crystal, case, method, remark, bond cleavage energy at 0 K [eV]
the gas-phase dissociation GeCl2(OiPr) → GeCl(OiPr) + Cl, -, r2SCAN-D4//ωB97X-D3(BJ), not checked against measurements, 2.07
HfCl2Br + Br channel of gas-phase HfCl2Br2 dissociation, -, ωB97M-V//ωB97X-D3(BJ), not checked against measurements, 4.44
the gas-phase dissociation AlF2Cl → AlF2 + Cl, -, r2SCAN-D4//ωB97X-D3(BJ), not checked against measurements, 4.90
gas-phase dissociation CF3C≡CH → CF2CCH + F, "parent molecule: 3,3,3-trifluoropropyne", ωB97M-V//ωB97X-D3(BJ), not checked against measurements, 4.96
RuF3 + F channel of gas-phase RuF4 dissociation, -, PBE0-D3(BJ)//ωB97X-D3(BJ), not checked against measurements, 3.46
GeCl(OH)2 + Cl channel of gas-phase GeCl2(OH)2 dissociation, -, PBE0-D3(BJ)//ωB97X-D3(BJ), not checked against measurements, 3.92
the gas-phase dissociation SnF2Cl → SnF2 + Cl, -, B2GP-PLYP-D3(BJ)//ωB97X-D3(BJ), not checked against measurements, 1.46
gas-phase dissociation BMe2(NHMe) → BMe2 + NHMe, -, ωB97M-V//ωB97X-D3(BJ), not checked against measurements, 5.62
the gas-phase dissociation TiCl4(OMe2) → TiCl4 + Me2O, -, PBE0-D3(BJ)//ωB97X-D3(BJ), not checked against measurements, 0.37
gas-phase dissociation AlMe2(OMe) → AlMe(OMe) + CH3, -, CCSD(T)//ωB97X-D3(BJ), not checked against measurements, 3.53
gas-phase dissociation Si(allyl)H3 → Si(allyl)H2 + H, -, CCSD(T)//ωB97X-D3(BJ), not checked against measurements, 4.02
NbF + O channel of gas-phase NbOF dissociation, -, B2GP-PLYP-D3(BJ)//ωB97X-D3(BJ), not checked against measurements, 7.70
InO + F channel of gas-phase InOF dissociation, -, B2GP-PLYP-D3(BJ)//ωB97X-D3(BJ), not checked against measurements, 4.05
gas-phase dissociation TaF5(NHMe2) → TaF4(NHMe2) + F, -, r2SCAN-D4//ωB97X-D3(BJ), not checked against measurements, 6.41
loss of CO from GaCl3(CO) to give GaCl3 in the gas phase, -, CCSD(T)//ωB97X-D3(BJ), not checked against measurements, 0.30
gas-phase dissociation GeH2Et2 → GeHEt2 + H, -, ωB97M-V//ωB97X-D3(BJ), not checked against measurements, 3.58